1. La2B4O9 in P-1: r2SCAN average La Bader charge 2.25 e, average B Bader charge 2.43 e, average O Bader charge -1.58 e